the transition state for hydrolysis of the Ga-N bond of the GaF2(H2O)-NHGa(OH)2(H2O) cluster model of GaN in water (3 further explicit waters, in pure water, hydrolysis; at this point: Ga-N breaks) was studied in B3LYP-D4/C-PCM, where its r(Ga–N_leaving) equals 3.156 Å and its imaginary frequency magnitude equals 66 cm⁻¹.
the transition state in the aqueous cleavage of the Ga-N bond of GaF2(H2O)-NHGa(OH)2(H2O) (a cluster model of GaN) by OH⁻ (3 further explicit waters, etchant at 1 mol/L, hydrolysis; at this point: Ga-N breaks) was studied in B3LYP-D4/C-PCM, where its r(Ga–N_leaving) equals 2.946 Å and its imaginary frequency magnitude equals 149 cm⁻¹.